Simulation summary

[PET-OMat-S (machine-learned potential)] Ag1 Cl7 Cs2 (I4/mmm), (010) face, d_slab = 7.6 Å: surface energy = 0.06 J/m²
[PET-OMat-S (machine-learned potential)] Mn2VS4 (C2/m), (001) surface, 15.6 Å film: surface energy = 1.12 J/m²
[GGA-PBEsol] Ni2Si (dinickel silicide) (Fm-3m), (111) face, d_slab = 9.1 Å: surface energy = 1.63 J/m²
[r2SCAN+SOC] Pd3 Pt4 Ru1 (I4/mmm), (100) face, d_slab = 9.7 Å (remark: doubtful: it includes the strain energy of another functional's geometry): surface energy = 2.12 J/m²
[TM] Ba1 Cu1 Pd1 Sb2 (P4/nmm), (100) face, d_slab = 7.0 Å (remark: doubtful: it includes the strain energy of another functional's geometry): surface energy = 0.91 J/m²
[r2SCAN+rVV10] In1 K1 S1 (Cmcm), (001) face, d_slab = 6.0 Å: surface energy = 0.32 J/m²
[r2SCAN+SOC] In1 Rh3 (Pmmn), (100) face, d_slab = 6.8 Å (remark: doubtful: it includes the strain energy of another functional's geometry): surface energy = 1.54 J/m²
[HISS+SOC] Li2 Na1 Sb1 (Fm-3m), (110) face, d_slab = 21.5 Å (remark: doubtful: it includes the strain energy of another functional's geometry): surface energy = 0.51 J/m²
[SevenNet-0 (machine-learned potential)] Np1 O1 Se1 (P4/nmm), (100) face, d_slab = 5.7 Å: surface energy = 0.87 J/m²
[HSE06 hybrid DFT] NaHF2 (sodium bifluoride) (Pnnm), (001) face, d_slab = 10.3 Å: surface energy = 0.29 J/m²
[TM] Ag3 Si1 Te4 (I-42m), (100) face, d_slab = 15.4 Å (remark: doubtful: it includes the strain energy of another functional's geometry): surface energy = 0.39 J/m²
[HISS] Y2IrSi2 (C2/m), (010) surface, 6.3 Å film (remark: doubtful: it includes the strain energy of another functional's geometry): surface energy = 1.91 J/m²
[HSE06 hybrid DFT] Ca4 Mg1 (P-421c), (001) face, d_slab = 15.4 Å (remark: doubtful: it includes the strain energy of another functional's geometry): surface energy = 0.57 J/m²
[GGA-PBEsol] Hf1 S6 Zr2 (P-3m1), (11-20) face, d_slab = 7.0 Å: surface energy = 0.35 J/m²
[GGA-PBEsol] Pd4Ag (Immm), (001) surface, 20.8 Å film: surface energy = 2.01 J/m²
[r2SCAN+rVV10] Pd7 V1 (I4/mmm), (100) face, d_slab = 3.9 Å (remark: doubtful: it includes the strain energy of another functional's geometry): surface energy = 2.04 J/m²